| Formula | Space group | Case | Method | Remark | Result |
|---|---|---|---|---|---|
| hexagonal Y2InP3 | P-6m2 | - | r2SCAN | doubtful: it includes the strain energy of another functional's geometry | formation energy from the elements -1.1 eV/atom |
| orthorhombic TiTaAl4 | Amm2 | (010) in-plane biaxial strain of +2%, no out-of-plane cell relaxation | PBE | - | density of states within about 0.2 eV of the Fermi energy 0.455 states/eV per atom; strain energy 11.15 meV/atom; avg. in-plane stress (+ = tension) 5.251 GPa |
| cubic NiHg4 | Im-3m | pressurized to 6 GPa | PBEsol | doubtful | density of states within about 0.2 eV of the Fermi energy 0.284 states/eV per atom |
| orthorhombic Ag5CuSn2 | Pmm2 | -3% isotropic strain within the (100) plane | rev-vdW-DF2 | - | density of states within about 0.2 eV of the Fermi energy 0.273 states/eV per atom |